| Crystal | Symmetry | System | Functional | Result | experimental value |
|---|---|---|---|---|---|
| tetragonal Al1 Pt1 Ru1 Ti1 | P4mm | - | DFT (PBEsol) | average DOS within approximately ±0.2 eV of the Fermi level 0.500 states/eV per atom; Fermi-surface average of vF 3.082 10⁵ m/s; Voigt–Reuss–Hill shear modulus 86.31 GPa; Young's modulus (Voigt–Reuss–Hill average) 228.7 GPa; C11 287.8 GPa; C12 203.2 GPa | - |
| tetragonal Ca1 Ir2 Pb1 Si1 | I4mm | cell parameters taken from CaIr₂SiGe | r2SCAN meta-GGA | average DOS within approximately ±0.2 eV of the Fermi level 0.247 states/eV per atom | - |
| HfV2Si6 | C222 | - | DFT (PBEsol) | average DOS within approximately ±0.2 eV of the Fermi level 0.305 states/eV per atom; Voigt–Reuss–Hill shear modulus 134.1 GPa; Young's modulus (Voigt–Reuss–Hill average) 318.2 GPa; Poisson's ratio from the Hill-averaged bulk and shear moduli 0.186; longitudinal acoustic velocity (polycrystalline average) 7.553 km s⁻¹; polycrystalline transverse sound velocity 4.689 km s⁻¹ | - |
| Nb2Cr3Mo | R-3m | +1% biaxial strain in the (0001) plane, other dimensions held | DFT (PBEsol) | average DOS within approximately ±0.2 eV of the Fermi level 1.242 states/eV per atom; E_strained − E_unstrained 4.604 meV per atom; avg. in-plane stress (+ = tension) 4.963 GPa | - |
| hexagonal As1 Au1 Ca1 | P6̄m2 | +1.5% axial strain in the [11̄00] direction | MN12-SX | average DOS within approximately ±0.2 eV of the Fermi level 0.159 states/eV per atom; Fermi-surface average of vF 4.662 10⁵ m/s | - |
| AgIn2 | Fm-3m | - | LAK | average DOS within approximately ±0.2 eV of the Fermi level 0.381 states/eV per atom; Fermi-surface average of vF 12.47 10⁵ m/s | - |
| FeSi-type manganese monosilicide | - | - | DFT-LDA | average DOS within approximately ±0.2 eV of the Fermi level 0.945 states/eV per atom; spin polarisation of the electronic states near the Fermi level -7.50 %; maximum local spin moment 0.628 μB | ordered moment = 0.4 μB (B20, for Mn, approximate, helical ordered state) |
| rock salt titanium nitride | - | +1.2% (111) biaxial strain | WC | average DOS within approximately ±0.2 eV of the Fermi level 0.427 states/eV per atom; Fermi-surface average of vF 6.930 10⁵ m/s | - |
| 1T-titanium disulfide | P3̄m1 | +2% axial strain in the [112̄0] direction | vdW-DF3-opt1 | average DOS within approximately ±0.2 eV of the Fermi level 0.182 states/eV per atom; Fermi-surface average of vF 2.900 10⁵ m/s; E_strained − E_unstrained 2.916 meV per atom; uniaxial normal stress (compression negative) 2.568 GPa | - |
| BaPdSnSi2 | I4mm | - | HSE06 hybrid DFT | average DOS within approximately ±0.2 eV of the Fermi level 0.309 states/eV per atom; Voigt–Reuss–Hill shear modulus 40.84 GPa; Young's modulus (Voigt–Reuss–Hill average) 103.7 GPa; C11 126.6 GPa; C12 51.31 GPa; C13 50.46 GPa | - |
| trigonal Ag1 Au2 Ca1 Zn2 | P3̄m1 | -1% (0001) biaxial strain | r2SCAN meta-GGA | average DOS within approximately ±0.2 eV of the Fermi level 0.357 states/eV per atom; avg. in-plane stress (+ = tension) -1.756 GPa | - |
| tetragonal Rh4 Ta3 V1 | I4/mmm | - | r2SCAN+SOC | average DOS within approximately ±0.2 eV of the Fermi level 0.846 states/eV per atom | - |
| rhombohedral Pb3 S3 Te2 Zn2 | R3m | - | DFT (PBEsol) | average DOS within approximately ±0.2 eV of the Fermi level 0.028 states/eV per atom | - |
| tetragonal Ge5 Sn1 | I4̄m2 | - | TPSS | average DOS within approximately ±0.2 eV of the Fermi level 0.037 states/eV per atom | - |
| orthorhombic Hf1 Te1 | Pnma | - | TPSS | average DOS within approximately ±0.2 eV of the Fermi level 0.339 states/eV per atom | - |
| SrPdAuSi2 | I-4m2 | +2.4% uniaxial strain along [110], other dimensions held | r2SCAN+SOC | average DOS within approximately ±0.2 eV of the Fermi level 0.417 states/eV per atom; E_strained − E_unstrained 4.488 meV per atom; uniaxial normal stress (compression negative) 3.078 GPa | - |
| HfAu2In | Fm-3m | - | HSE06 hybrid DFT | average DOS within approximately ±0.2 eV of the Fermi level 0.258 states/eV per atom | - |
| hexagonal Al1 Ti1 W1 | P6₃/mmc | - | SCAN+rVV10 | average DOS within approximately ±0.2 eV of the Fermi level 0.503 states/eV per atom | - |
| cubic Al1 Hg1 Sc1 Zn1 | F4̄3m | cell parameters taken from ScAgZnAl | rSCAN | average DOS within approximately ±0.2 eV of the Fermi level 0.264 states/eV per atom; Fermi-surface average of vF 5.041 10⁵ m/s | - |
| tetragonal Cu1 Ru1 | P4/mmm | - | WC | average DOS within approximately ±0.2 eV of the Fermi level 1.334 states/eV per atom; Fermi-surface average of vF 3.853 10⁵ m/s | - |
| Ba2CaNbSe6 | C2/m | - | HSE12s | average DOS within approximately ±0.2 eV of the Fermi level 0.278 states/eV per atom | - |
| YScZn2Ga2 | P-3m1 | - | HSE06 hybrid DFT | average DOS within approximately ±0.2 eV of the Fermi level 0.347 states/eV per atom | - |
| tetragonal Pd1 Ti4 | I4/mmm | - | DFT (PBEsol) | average DOS within approximately ±0.2 eV of the Fermi level 1.363 states/eV per atom | - |
| cubic Au1 Cu4 In1 | F4̄3m | - | HSE06 hybrid DFT | average DOS within approximately ±0.2 eV of the Fermi level 0.336 states/eV per atom | - |